Simulation summary

2H-WSSe [P63mc], sheet, 3 layers by PBE0@PBE (remark: doubtful) → ionization potential 4.3 eV
Al3InO6 [Cm] by PBE → hole effective mass mh* harmonically averaged over directions 3.070 mₑ
rock-salt lutetium monosulfide(110) surface, 9.4-Å-thick slab by PBE+D3(BJ) → WF 3.3 eV
MnCo2Pd [P4mm], (110) surface, 7.8 Å film by PBE → WF 4.5 eV